Calculated properties

Formula & Space group & Case & Method & Remark & Result \\
\hline
delafossite CuAlO2 & R-3m & (11-20) surface, 8.5 Å film & r²SCAN & - & valence band maximum below the vacuum level 4.7 eV \\
TiW6 & R-3 & - & EAM (force field) & - & lowest ω_opt(Γ) (< 0 if imaginary) 120.0 cm⁻¹ \\
AlSb4SnZr10 & I422 & Cd_Sb center, with 25% cadmium & r²SCAN & - & unit cell dimension a 11.20 angstrom; lattice parameter c 5.592 angstrom; average bond length at the dopant site (10 nearest neighbors) 3.075 angstrom; volume change per atom 0.071 % \\
CuAl2-type AgIn2 & - & Cd_Ag center, with 25% cadmium & r²SCAN & doubtful: the k-mesh, or the interpolation on it, may be too coarse & unit cell dimension a 7.009 angstrom; lattice parameter c 5.613 angstrom \\
GeS4Sc5 & I4/m & - & PET-OMat-S (machine-learned potential) & - & formation energy from the elements -1.7 eV atom⁻¹ \\
pyrite-type palladium diselenide & - & As_Pd center, 1/8 substitution & r2SCAN+SOC & - & N(E) within ~0.4 eV of EF 0.530 states/eV per atom \\
Mg3RhSc4 & P4/mmm & (110) surface plane, thickness t = 4.6 Å & r²SCAN & doubtful & magnetic moment per atom 0.0 μB/atom \\
Al5IrRh4 & P4/mmm & - & DFT-LDA & - & N(E) within ~0.2 eV of EF 0.255 states/eV per atom \\
Ga3Al4As6Sb & Imm2 & neutral Ga vacancy (site 2 of 3), 28-atom cell & GGA-PBEsol & doubtful & cell spin magnetic moment 0.333 Bohr magnetons; largest on-site spin moment 0.041 Bohr magnetons \\
PdCl2 (palladium(II) chloride) & - & V_Cl^0 center in a sheet, 36-atom supercell & r2SCAN+rVV10 & - & valence band maximum below the vacuum level 6.3 eV \\
As4TiZr3 & P3m1 & V_Zr^0 center (site 2 of 3), 32-atom supercell & vdW-DF-cx & - & N(E) within ~0.4 eV of EF 0.457 states/eV per atom \\
Ti4ZnN2 & Cmcm & neutral O interstitial, 42-atom cell & DFT-LDA & - & N(E) within ~0.4 eV of EF 0.477 states/eV per atom \\
CN4Si2 & Pc & Te_N center (3-fold site), 1/16 substitution & r²SCAN & - & cell spin magnetic moment 0.999 Bohr magnetons; largest on-site spin moment 0.251 Bohr magnetons \\
Cd2KNaSb2 & P-3m1 & (11-20) surface plane, thickness t = 4.8 Å & r²SCAN & - & valence band maximum below the vacuum level 3.9 eV \\
PtSr2Zn & P21/m & (010) surface plane, thickness t = 8.8 Å & BEEF-vdW & - & N(E) within ~0.2 eV of EF 0.466 states/eV per atom \\
N2RaTh & P63/mmc & V_Th^0 center, 32-atom supercell & r²SCAN & - & cell spin magnetic moment 4 Bohr magnetons; largest on-site spin moment 0.537 Bohr magnetons \\